aluminum (space group Fm3̄m), Li_Al at the (111) CTB by r2SCAN (VASP) -> relaxation volume (far from the fault) 0.0 Å³
bcc iron, Mn on a lattice site by PBEsol (remark: the same calculation in RPBE missed its lab check) -> relaxation volume -0.2 Å³, slope of the formation energy with tensile biaxial strain in the (110) plane 3 meV/%, slope of the formation energy with tensile strain under uniaxial stress along [100] 1 meV/%
zinc-blende Si₀.₅Ge₀.₅ (space group F4̄3m), Ir substituting for Si, ordered alloy, lowest-energy configuration for each charge state by HSE06 (remark: the same atoms are lower as another defect; the spin is unsure; not checked against measurements) -> relaxation volume (charge -1, Fermi level at the valence band top) -1.2 Å³, relaxation volume (charge -1, Fermi level at the conduction band bottom) 1.7 Å³, slope of the formation energy with tensile biaxial strain in the (001) plane (charge -1, Fermi level at the valence band top, minimum over orientations) -73 meV/%, slope of the formation energy with tensile biaxial strain in the (001) plane (charge -1, Fermi level at the valence band top, maximum over orientations) 48 meV/%, slope of the formation energy with tensile strain under uniaxial stress along [110] (charge -1, Fermi level at the valence band top, minimum over orientations) -119 meV/%, slope of the formation energy with tensile strain under uniaxial stress along [110] (charge -1, Fermi level at the valence band top, maximum over orientations) 49 meV/%
nickel, Mo on a lattice site by PBEsol (remark: the same calculation in RPBE missed its lab check) -> relaxation volume 4.3 Å³, slope of the formation energy with tensile biaxial strain in the (111) plane -85 meV/%, slope of the formation energy with tensile strain under uniaxial stress along [100] -17 meV/%
C54 titanium disilicide (space group Fddd), vacancy–Cr complex (Va_Ti–Cr_Ti), in the lowest-lying minimum on its diffusion path by RPBE (remark: a rival form or path lies close; not checked against measurements) -> relaxation volume -11.6 Å³
B2 RuAl (space group Pm-3m), Ga on Ru's site by RPBE (remark: not checked against measurements) -> relaxation volume 3.3 Å³, slope of the formation energy with tensile biaxial strain in the (001) plane -42 meV/%, slope of the formation energy with tensile strain under uniaxial stress along [100] -14 meV/%
ordered Hf₀.₅Zr₀.₅O₂ (space group Pc), O–H complex (Oᵢ–Hᵢ), ordered alloy, lowest-energy configuration for each charge state by DD-r2SCAN (remark: not checked against measurements) -> relaxation volume (charge -1, Fermi level at the valence band top) 9.4 Å³, relaxation volume (charge -1, Fermi level at the conduction band bottom) 7.2 Å³, slope of the formation energy with tensile biaxial strain in the (001) plane (charge -1, Fermi level at the valence band top) -106 meV/%, slope of the formation energy with tensile strain under uniaxial stress along [100] (charge -1, Fermi level at the valence band top) -27 meV/%
fluorite-type cobalt disilicide, vacancy–Ge complex (Va_Si–Ge_Si), in the lowest-lying minimum on its diffusion path by r²SCAN (remark: a rival form or path lies close; not checked against measurements) -> relaxation volume -1.8 Å³
monoclinic hafnium oxide (space group P2₁/c), H interstitial defect, lowest-energy structure taken separately for each charge by r²SCAN (remark: not checked against measurements) -> relaxation volume (charge +1, Fermi level at the valence band top) -0.1 Å³, relaxation volume (charge +1, Fermi level at the conduction band bottom) 0.8 Å³, slope of the formation energy with tensile biaxial strain in the (001) plane (charge +1, Fermi level at the valence band top) -34 meV/%, slope of the formation energy with tensile strain under uniaxial stress along [100] (charge +1, Fermi level at the valence band top) 24 meV/%
BN (space group F-43m), O on N's site, in its lowest form at each charge by HSE06 (remark: not checked against measurements) -> relaxation volume (charge +1, Fermi level at the valence band top) 0.4 Å³, relaxation volume (charge +1, Fermi level at the conduction band bottom) 1.0 Å³, slope of the formation energy with tensile biaxial strain in the (001) plane (charge +1, Fermi level at the valence band top) -17 meV/%, slope of the formation energy with tensile strain under uniaxial stress along [110] (charge +1, Fermi level at the valence band top) -8 meV/%
B20 cobalt monosilicide (space group P2₁3), Al substituting for Si by r²SCAN (remark: not checked against measurements) -> relaxation volume 2.3 Å³, slope of the formation energy with tensile biaxial strain in the (001) plane -44 meV/%, slope of the formation energy with tensile strain under uniaxial stress along [100] -16 meV/%
aluminum nitride, Al-on-N antisite, lowest-energy structure taken separately for each charge by r²SCAN (remark: not checked against measurements) -> relaxation volume (charge +1, Fermi level at the valence band top) 18.3 Å³, relaxation volume (charge +1, Fermi level at the conduction band bottom) 25.0 Å³, slope of the formation energy with tensile biaxial strain in the (001) plane (charge +1, Fermi level at the valence band top) -267 meV/%, slope of the formation energy with tensile strain under uniaxial stress along [100] (charge +1, Fermi level at the valence band top) -95 meV/%
Zr₄Al₃ (space group P6/mmm), C interstitial defect by r²SCAN -> relaxation volume (189-site supercell) 11.5 Å³, distance from the defect atom to the nearest Zr atom 2.09 Å, Bader charge of the C defect atom -1.85 e
theta-CuAl2 (space group I4/mcm), Cd on Cu's site by RPBE (remark: not checked against measurements) -> relaxation volume 15.1 Å³, slope of the formation energy with tensile biaxial strain in the (001) plane -94 meV/%, slope of the formation energy with tensile strain under uniaxial stress along [100] -30 meV/%
carbon (space group Fd3̄m), N interstitial defect, lowest-energy structure taken separately for each charge by HSE06 -> relaxation volume (charge +1, Fermi level at the valence band top) 9.6 Å³, relaxation volume (charge +1, Fermi level at the conduction band bottom) 10.5 Å³, slope of the formation energy with tensile biaxial strain in the (001) plane (charge +1, Fermi level at the valence band top, minimum over orientations) -742 meV/%, slope of the formation energy with tensile biaxial strain in the (001) plane (charge +1, Fermi level at the valence band top, maximum over orientations) -154 meV/%, slope of the formation energy with tensile strain under uniaxial stress along [110] (charge +1, Fermi level at the valence band top, minimum over orientations) -368 meV/%, slope of the formation energy with tensile strain under uniaxial stress along [110] (charge +1, Fermi level at the valence band top, maximum over orientations) -60 meV/%
CuAl (space group C2/m), Ru substituting for Al, 4i Wyckoff site of Al, closest atom Cu at a distance of 2.50 Å, unit cell with β = 125° by r²SCAN -> relaxation volume (240-site supercell) -0.1 Å³, distance from the defect atom to the nearest Al atom 2.56 Å, displacement of the Ru defect atom from the center of its site 0.09 Å, Bader charge of the Ru defect atom -0.92 e
silicon, H–Ga complex (Hᵢ–Ga_Si), lowest-energy structure taken separately for each charge by HSE06 -> relaxation volume (charge 0) 11.7 Å³, slope of the formation energy with tensile biaxial strain in the (001) plane (charge 0, minimum over orientations) -93 meV/%, slope of the formation energy with tensile biaxial strain in the (001) plane (charge 0, maximum over orientations) -84 meV/%, slope of the formation energy with tensile strain under uniaxial stress along [110] (charge 0, minimum over orientations) -55 meV/%, slope of the formation energy with tensile strain under uniaxial stress along [110] (charge 0, maximum over orientations) -32 meV/%
sapphire (alumina), F–C complex (F_O–C_Al), lowest-energy structure taken separately for each charge by HSE06 (remark: not checked against measurements) -> relaxation volume (charge 0) 1.0 Å³, slope of the formation energy with tensile biaxial strain in the (001) plane (charge 0) 48 meV/%, slope of the formation energy with tensile strain under uniaxial stress along [100] (charge 0, minimum over orientations) 8 meV/%, slope of the formation energy with tensile strain under uniaxial stress along [100] (charge 0, maximum over orientations) 29 meV/%
magnesium oxide, Co substituting for Mg, lowest-energy structure taken separately for each charge by r²SCAN (remark: the spin is unsure; not checked against measurements) -> relaxation volume (charge +1, Fermi level at the valence band top) -3.1 Å³, relaxation volume (charge +1, Fermi level at the conduction band bottom) 6.7 Å³, slope of the formation energy with tensile biaxial strain in the (001) plane (charge +1, Fermi level at the valence band top) 44 meV/%, slope of the formation energy with tensile strain under uniaxial stress along [110] (charge +1, Fermi level at the valence band top) 21 meV/%
platinum dialuminide (space group Fm3̄m), C interstitial defect by r²SCAN (remark: a host atom left its site as it relaxed) -> relaxation volume (192-site supercell) 9.8 Å³, distance from the defect atom to the nearest Pt atom 1.98 Å, Bader charge of the C defect atom -2.35 e
scandium trialuminide (space group Pm3̄m), Ga_Sc at the (111) CTB, reflection twin by r2SCAN (VASP) -> relaxation volume (far from the fault) 1.4 Å³
wurtzite ZnO (space group P63mc), Al on Zn's site next to a vacancy of Zn, in the lowest form on its migration path by PBEsol (remark: a rival form or path lies close; not checked against measurements) -> relaxation volume (charge -1, Fermi level at the valence band top) -3.7 Å³, relaxation volume (charge -1, Fermi level at the conduction band bottom) -5.3 Å³
4H-silicon carbide, Rh substituting for Si, lowest-energy structure taken separately for each charge by HSE06 (remark: not checked against measurements) -> relaxation volume (charge 0) 5.0 Å³, slope of the formation energy with tensile biaxial strain in the (001) plane (charge 0) -66 meV/%, slope of the formation energy with tensile strain under uniaxial stress along [100] (charge 0) -26 meV/%
titanium trialuminide (space group I4/mmm), Si substituting for Al, Al site, Wyckoff position 4d, Al3Ti-type (D0_22) by r²SCAN -> relaxation volume (256-site supercell) -4.4 Å³, distance from the defect atom to the nearest Al atom 2.68 Å, Bader charge of the Si defect atom -1.87 e